Crystal	Space group	Case	Method	Remark	Result
Tl2MgNiAl10F36	No. 2	temperature: 300	Boltzmann equation in the hybrid HSE06	without scattering by spins	mean lattice thermal conductivity at 300 K by the Boltzmann equation in HSE06 2.60 W/(m K); lattice thermal conductivity in its worst direction at 300 K by the Boltzmann equation in HSE06 2.09 W/(m K); ratio of the best direction's lattice thermal conductivity to the worst's at 300 K by the Boltzmann equation in HSE06 1.47
Pd6PH3	P4mm	spin-orbit: if heavy	linear response in r2SCAN	-	electron-phonon coupling λ 0.67
GaAsHI	No. 156	-	an independent-particle absorption spectrum (r2SCAN+rVV10, shifted to HSE06's gap)	-	computed height of the onset of absorption above the band gap 0.03 eV; birefringence at 589 nm 0.240; refractive index at 589 nm 2.68
NaPd3Au2Hg3	P-3m1	element: Na	a learned potential, harmonic, on a structure that the potential relaxed and DFT didn't	-	lowest optical phonon at Γ (negative if imaginary) by a learned potential 28 cm⁻¹; highest phonon at Γ without the LO shift by a learned potential 253 cm⁻¹; lowest phonon among the waves that double the cell (negative if imaginary) by a learned potential -1 cm⁻¹; top of the phonon spectrum by a learned potential 253 cm⁻¹
CsAu4Ga4(310) slab	No. 87	-	r²SCAN	-	surface energy 0.61 J/m2
copper gallium sulfide (CuGaS2)	No. 33	bands: hse06, direction: fastest, kelvin: 300, field: 100, length: 50	ensemble Monte Carlo (on r2SCAN's valleys corrected by HSE06)	-	mean velocity of electrons over their first 50 nm at 100 kV/cm 2.82 10⁷ cm/s; electron mobility along the field by Monte Carlo 1000 cm²/(V s)
La3Pd2O6	I4/mmm	-	r²SCAN	-	bulk modulus 139 GPa
MgInS2	No. 227	-	r²SCAN	-	volume 20.1 Å³/atom